First-principles data

DD-r2SCAN gives a defect pair of arsenic replacing silicon and a hydrogen interstitial defect in α-quartz silica (spin magnetic moments of 1 and 0 μB in charge states -1 and -2, respectively, metastable in charge state -1) (remark: one charge is never the lowest (negative U); the pair isn't bound at some charges; one vibration describes it poorly; such barriers missed their lab check, and real ones can be far lower) a classical capture barrier from the configuration-coordinate curves (electron capture at charge -1) of 0.00 eV and a Marcus capture barrier (electron capture at charge -1) of 0.00 eV. r2SCAN gives N on Si's site in beta-Si3N4 (P63/m) (net spin 1 μB at charge -2 and 0 μB at charge -3) (remark: the carrier changes its orbital on the way; from an extrapolated curve; such barriers missed their lab check, and real ones can be far lower) a classical capture barrier from the configuration-coordinate curves (hole capture at charge -3) of 0.62 eV. DD-r2SCAN gives interstitial H in Si2N2O (Cmc21) (net spin 1 μB at charge 0 and 0 μB at charge -1) (remark: one charge is never the lowest (negative U); one vibration describes it poorly; such barriers missed their lab check, and real ones can be far lower) a classical capture barrier from the configuration-coordinate curves (electron capture at charge 0) of 1.42 eV, a Marcus capture barrier (electron capture at charge 0) of 0.18 eV, a classical capture barrier from the configuration-coordinate curves (hole capture at charge -1) of 1.56 eV and a Marcus capture barrier (hole capture at charge -1) of 0.32 eV. HISS gives a defect pair of niobium replacing hafnium and an oxygen vacancy in monoclinic hafnium oxide (4-fold Hf-coordinated O site, mean distance 2.20 Å, total magnetic moment 0 μB for q = +1 and 1 μB for q = 0) (remark: such barriers missed their lab check, and real ones can be far lower) a classical capture barrier from the configuration-coordinate curves (electron capture at charge +1) of 0.55 eV and a Marcus capture barrier (electron capture at charge +1) of 0.52 eV. HISS gives a hydrogen interstitial defect in Si (silicon) (spin magnetic moments of 0 and 1 μB in charge states +1 and 0, respectively) (remark: one charge is never the lowest (negative U); from an extrapolated curve; such barriers missed their lab check, and real ones can be far lower) a classical capture barrier from the configuration-coordinate curves (electron capture at charge +1) of 0.13 eV. HSE06 gives gallium replacing phosphorus in InP (indium phosphide) (spin magnetic moments of 2 and 3 μB in charge states +2 and +1, respectively) (remark: one charge is never the lowest (negative U); the same atoms are lower as another defect; the spin is unsure; such barriers missed their lab check, and real ones can be far lower) a classical capture barrier from the configuration-coordinate curves (hole capture at charge +1) of 0.08 eV. HSE06 predicts that tungsten replacing hafnium in ordered Hf₀.₅Zr₀.₅O₂ (Pc, No. 7) (spin magnetic moments of 0 and 1 μB in charge states +2 and +1, respectively) (remark: the host also self-traps holes; such barriers missed their lab check, and real ones can be far lower) has a classical capture barrier from the configuration-coordinate curves (hole capture at charge +1) of 1.33 eV and a Marcus capture barrier (hole capture at charge +1) of 1.14 eV. r2SCAN gives a defect pair of gallium on the zinc site and an oxygen vacancy in InGaZnO₄ (IGZO) (P2/m, No. 10) (ordered cations, at the O site with nearest neighbours 3 In + 1 Zn (d_avg = 2.12 Å), spin moment 0 μB in the +3 charge state and 1 μB in the +2 charge state) (remark: one charge is never the lowest (negative U); the pair isn't bound at some charges; such barriers missed their lab check, and real ones can be far lower) a classical capture barrier from the configuration-coordinate curves (hole capture at charge +2) of 0.08 eV. HSE06 gives a substitutional oxygen dopant in Ge (germanium) (spin magnetic moments of 0 and 1 μB in charge states 0 and -1, respectively) (remark: it has rearranged away from the named sites; from an extrapolated curve; such barriers missed their lab check, and real ones can be far lower) a classical capture barrier from the configuration-coordinate curves (electron capture at charge 0) of 0.31 eV and a classical capture barrier from the configuration-coordinate curves (hole capture at charge -1) of 0.12 eV. HSE06 predicts that cadmium replacing aluminum in alpha-alumina (spin magnetic moments of 1 and 0 μB in charge states 0 and -1, respectively) (remark: the carrier changes its orbital on the way; from an extrapolated curve; such barriers missed their lab check, and real ones can be far lower) has a classical capture barrier from the configuration-coordinate curves (hole capture at charge -1) of 0.07 eV. HSE06 predicts that a nitrogen interstitial defect in 4H-silicon carbide (P6₃mc, No. 186) (spin magnetic moments of 0 and 1 μB in charge states +1 and 0, respectively) (remark: such barriers missed their lab check, and real ones can be far lower) has a classical capture barrier from the configuration-coordinate curves (electron capture at charge +1) of 1.48 eV, a Marcus capture barrier (electron capture at charge +1) of 1.56 eV, a classical capture barrier from the configuration-coordinate curves (hole capture at charge 0) of 0.19 eV and a Marcus capture barrier (hole capture at charge 0) of 0.13 eV. r2SCAN predicts that W on Zr's site in monoclinic ZrO2 (P21/c) (net spin 1 μB at charge +1 and 2 μB at charge 0) (remark: from an extrapolated curve; such barriers missed their lab check, and real ones can be far lower) has a classical capture barrier from the configuration-coordinate curves (electron capture at charge +1) of 0.06 eV. HISS gives Ga on In's site in bixbyite In2O3 (Ia-3) (on the In site with 6 O neighbours at a mean 2.18 Å, net spin 1 μB at charge +1 and 0 μB at charge 0) (remark: the host also self-traps holes; from an extrapolated curve; such barriers missed their lab check, and real ones can be far lower) a classical capture barrier from the configuration-coordinate curves (hole capture at charge 0) of 0.05 eV and a Marcus capture barrier (hole capture at charge 0) of 0.07 eV. HISS predicts that a silicon vacancy in zinc-blende Si₀.₅Ge₀.₅ (F-43m, No. 216) (chemically ordered alloy, total spin moment of 2 μ_B in the -2 charge state and 1 μ_B in the -3 charge state) (remark: the spin is unsure; one charge would lose its carrier to a band; the carrier changes its orbital on the way; such barriers missed their lab check, and real ones can be far lower) has a classical capture barrier from the configuration-coordinate curves (electron capture at charge -2) of 0.06 eV, a Marcus capture barrier (electron capture at charge -2) of 0.05 eV and a Marcus capture barrier (hole capture at charge -3) of 1.96 eV. r2SCAN predicts that tungsten replacing gallium in β-gallium oxide (6-fold O-coordinated Ga site, mean distance 2.00 Å, total magnetic moment 1 μB for q = +2 and 2 μB for q = +1) (remark: from an extrapolated curve; such barriers missed their lab check, and real ones can be far lower) has a classical capture barrier from the configuration-coordinate curves (electron capture at charge +2) of 0.01 eV and a Marcus capture barrier (electron capture at charge +2) of 0.01 eV. HISS gives Mn on Ga's site next to a vacancy of Ga in wurtzite GaN (P63mc) (net spin 1 μB at charge +2 and 2 μB at charge +1) (remark: the spin is unsure; may be a broken-symmetry spin state; from an extrapolated curve; such barriers missed their lab check, and real ones can be far lower) a classical capture barrier from the configuration-coordinate curves (electron capture at charge +2) of 1.75 eV.